Calculated properties

hydroxylated wurtzite ZnO(0001), with 5.6 bridging OH per nm², reaction O-ZnEt* + H2O → O-Zn(OH)* + C2H6 (co-reactant's ligand exchange; following O-H* + ZnEt2 → O-ZnEt* + C2H6; the grafted Zn is bonded to one O and one OH of the surface), 1.08 nm² cell; transition-state theory on rev-vdW-DF2//r²SCAN+rVV10 (remark: r2SCAN+rVV10 missed its lab check on barriers; the barrier may be largely the molecule's release from another site; the polar slab has an unscreened field); log10(rate/s⁻¹) per free site from the gas at 1 Torr, 200 °C 1.3; log10(rate/s⁻¹) per free site from the gas at 1 Torr, 300 °C 1.1; log10(rate/s⁻¹) per free site from the gas at 1 Torr, 400 °C 1.0; log10 of the rate constant in s⁻¹ from the adsorbed state at 100 °C -0.5; log10 of the rate constant in s⁻¹ from the adsorbed state at 200 °C 2.3; log10 of the rate constant in s⁻¹ from the adsorbed state at 300 °C 4.0
H-covered Si(111), reaction SiHCl(g) + H* → SiH2Cl* (insertion in a surface bond) at a surface Si atom, 1.15 nm² cell; transition-state theory on RPBE//r²SCAN+rVV10 (remark: not checked against measurements); log10(r/s⁻¹) per free site from the gas at 1 Torr and 400 °C 1.8; log10(r/s⁻¹) per free site from the gas at 1 Torr and 600 °C 1.8; log10(r/s⁻¹) per free site from the gas at 1 Torr and 800 °C 1.9; log10(r/s⁻¹) per free site from the gas at 1 Torr and 1000 °C 1.9